1. HfZrO4 (space group Pc), F on O's site next to Y on Zr's site, an ordered alloy, in its lowest form at each charge: hybrid DFT (HSE06) (remark: not checked against measurements) Ω_rel at q = 0 6.3 Å³, slope of the defect formation energy versus biaxial strain in the (001) plane (tensile positive) for charge state 0 -106 meV/%, ∂E_form/∂ε for [100] uniaxial loading with free lateral relaxation, tensile strain positive, charge 0 -32 meV/%